Computed values

At the HSE06 level, S substituting for O (S_O) in baddeleyite (ZrO₂) (charge +3, spin 1/2, on the O site with 3 Zr at a mean 2.09 Å, about C1 symmetry, nucleus: O with 4 Zr at 2.12 to 2.31 Å, 2.89 Å from the atom with the most spin) (remark: this charge is never the stable one) shows an oxygen-17 hyperfine interaction tensor eigenvalue closest to zero of -2.11 MHz, a principal component of A(¹⁷O) with the second-largest magnitude of -2.16 MHz, a ¹⁷O HFC principal value Aii (greatest in magnitude) of -13.5 MHz and a core-polarization contribution to the ¹⁷O isotropic hyperfine coupling constant of 2.97 MHz. At the HSE06 level, La on Hf's site next to Lu on Hf's site in monoclinic HfO2 (P21/c) (charge -1, spin 1/2, about C1 symmetry, nucleus: O with 1 O at 2.13 Å, 3 Hf at 2.19 to 2.21 Å and 1 Lu at 2.47 Å, 2.13 Å from the atom with the most spin) (remark: this charge is never the stable one) shows an oxygen-17 hyperfine interaction tensor eigenvalue closest to zero of -6.81 MHz, a principal component of A(¹⁷O) with the second-largest magnitude of -7.20 MHz, a ¹⁷O HFC principal value Aii (greatest in magnitude) of -201 MHz and a core-polarization contribution to the ¹⁷O isotropic hyperfine coupling constant of 55.4 MHz.